Calculated properties

We ran r2SCAN on CrVB₃ [Cmcm] and found that its maximum spin moment within an atomic sphere is 1.13 μB.

When Tl-2201 [I4/mmm] is calculated with r2SCAN+U, the maximum spin moment within an atomic sphere is 0.56 μB.

When SnMnCu₂TeSe₃ [Cm] is calculated with r2SCAN+rVV10, the maximum spin moment within an atomic sphere is 4.23 μB.

We ran r2SCAN on TiCr2P3 [Pm] and found that its maximum spin moment within an atomic sphere is 2.61 μB.